| formula | space group | functional | result |
|---|---|---|---|
| Cr3FeS6 | P-1, no. 2 | r2SCAN meta-GGA | density 3.69 g/cm3; E_hull (compound itself excluded from the hull) 25 meV per atom; energy of cohesion 4.19 eV per atom |
| RbEuCl3 | Pnma | r2SCAN meta-GGA | density 3.46 g/cm3; E_hull (compound itself excluded from the hull) 18 meV per atom; energy of cohesion 3.91 eV per atom |
| LaYAg2Te4 | P-3m1 | r2SCAN+rVV10 | net spin moment 0.00 μB per atom |
| AlCuSr2O4 | P21/m, no. 11 | r2SCAN+rVV10 | net spin moment 0.00 μB per atom |
| TaScSrBaO6 | I-4, no. 82 | HSE06 hybrid DFT | calculated smallest direct gap 4.88 eV; density 6.72 g/cm3; E_hull (compound itself excluded from the hull) 12 meV per atom |
| ScCuTe2 | P3m1, no. 156 | r2SCAN+rVV10 | density 5.91 g/cm3; energy of cohesion 4.23 eV per atom |
| RbLi3TiS4 | R3m | an optimally tuned hybrid (PBE-based, with a spin-orbit correction) | calculated E_g^dir − E_g (optimally tuned hybrid) 0.21 eV |
| Cs2Ag2TiTe4 | P42/nnm | DFT (PBE) | calculated smallest direct gap 1.36 eV |